[HSE06] tetragonal Mg4ZnSn in P4/mmm (remark: without LO-TO splitting): maximum zone-center phonon frequency (no LO-TO splitting) = 238 1/cm